Computed values

With SG4, we obtain for a Ni_Ta center in tantalum disilicide (TaSi2) (P3212) (site fraction 1/9) a density of states within about 0.4 eV of the Fermi level of 0.322 states/eV per atom. Calculations on an Au_Ag center (site 1 of 3) in Cu4Ag5 (R3) (with 20% gold) with HSE12s yield a density of states within about 0.4 eV of the Fermi level of 0.233 states/eV per atom. With GAM, we obtain for YSrO (C2/m) a density of states within about 0.4 eV of the Fermi level of 0.738 states/eV per atom. With HISS, we obtain for a Hf_Ti center in Au3Ni2Ti3 (P-62m) (site fraction 1/9) (remark: doubtful: the average over energy may be far from the value at the Fermi level itself, and can even change the other way) a density of states within about 0.4 eV of the Fermi level of 0.458 states/eV per atom. With r2SCAN+rVV10, we obtain for Mo3MnRu2 (P4/mmm) a density of states within about 0.4 eV of the Fermi level of 0.843 states/eV per atom, a spin polarisation near the Fermi level of 0.29 % and a largest spin moment on one atom of 3.427 μB. With DFT-r2SCAN, we obtain for Al substituting for Ge in Hf2PdGe2 (P4/mbm) (1 in 12) a density of states within about 0.4 eV of the Fermi level of 0.367 states/eV per atom. Calculations on a Ta_Ni center in B2 nickel monoaluminide (Pm-3m) (site fraction 1/16) with DFT-PBEsol yield a density of states within about 0.4 eV of the Fermi level of 0.534 states/eV per atom. Calculations on a neutral Co_Pd center in delafossite CoPdO2 (28-atom supercell) with DFT (LDA) yield a density of states within about 0.4 eV of the Fermi level of 0.569 states/eV per atom, a spin polarisation near the Fermi level of -14.96 %, a net spin moment of the cell of 0.965 μB and a largest spin moment on one atom of 1.133 μB. Calculations on RhMo2Nb (Ama2) with DFT-PBEsol yield a density of states within about 0.4 eV of the Fermi level of 1.114 states/eV per atom. With DFT-r2SCAN, we obtain for a neutral Si_Ge center in Si4C3Ge (Pm) (32-atom supercell) a density of states within about 0.4 eV of the Fermi level of 0.087 states/eV per atom. With DFT-r2SCAN, we obtain for vanadium on the Si site (site 1 of 3) in Fe11Si5 (Pm-3m) (with 10% vanadium) (remark: doubtful: the cell isn't fully relaxed) a density of states within about 0.4 eV of the Fermi level of 0.756 states/eV per atom, a spin polarisation near the Fermi level of -24.57 %, a net spin moment of the cell of 38.28 μB and a largest spin moment on one atom of 2.712 μB. Calculations on an In_Ag center (site 4 of 5) in Al3Ag5 (R3m) (site fraction 1/20) with DFT-r2SCAN yield a density of states within about 0.4 eV of the Fermi level of 0.269 states/eV per atom. With r2SCAN+SOC, we obtain for a Lu_Ti center (11-fold site) in SnTi2 (P63/mmc) (with 25% lutetium) a density of states within about 0.4 eV of the Fermi level of 0.906 states/eV per atom. Calculations on Ga2Ca3Ge4 (C2/m) with optB88-vdW yield a density of states within about 0.4 eV of the Fermi level of 0.217 states/eV per atom. Calculations on a Si_C center (site 2 of 2) in Sc8C4N (R-3m) (with 6.25% silicon) with DFT-r2SCAN (remark: doubtful: the average over energy may be far from the value at the Fermi level itself, and can even change the other way) yield a density of states within about 0.4 eV of the Fermi level of 0.522 states/eV per atom. With HSE03, we obtain for a Be_Si center in AlCo2Si2 (P-3m1) (with 8.33% beryllium) a density of states within about 0.4 eV of the Fermi level of 0.316 states/eV per atom. With revTPSS, we obtain for Ta substituting for Zr (site 1 of 2) in HfZr6In (P-6m2) (16.7% Ta) a density of states within about 0.4 eV of the Fermi level of 1.038 states/eV per atom. Calculations on In4Pd3Pt (R-3m) with DFT-r2SCAN yield a density of states within about 0.4 eV of the Fermi level of 0.341 states/eV per atom. With DFT-PBEsol, we obtain for B substituting for Si (site 3 of 5) in Sn3Si5Ge8 (Pm) (1 in 10) a density of states within about 0.4 eV of the Fermi level of 0.115 states/eV per atom. With r2SCAN+SOC, we obtain for Ga substituting for Zn in RhPt3Zn4 (P4/mmm) (1 in 16) (remark: doubtful: the cells may differ in a second way, such as a distortion that only some of them made, so their differences needn't come from the stated change) a density of states within about 0.4 eV of the Fermi level of 0.260 states/eV per atom. Calculations on GeSi3C3Sn (P1) with DFT (LDA) yield a density of states within about 0.4 eV of the Fermi level of 0.135 states/eV per atom. Calculations on CuRh (P4/nmm) with HSE12s yield a density of states within about 0.4 eV of the Fermi level of 0.537 states/eV per atom. With DFT-PBEsol, we obtain for La4Ba (I4/mmm) a density of states within about 0.4 eV of the Fermi level of 1.536 states/eV per atom. Calculations on vanadium on the Te site in Ag2TeSe4 (Pbam) (site fraction 1/4) with r2SCAN+rVV10 yield a density of states within about 0.4 eV of the Fermi level of 0.322 states/eV per atom, a spin polarisation near the Fermi level of 15.84 %, a net spin moment of the cell of 1.305 μB and a largest spin moment on one atom of 1.802 μB.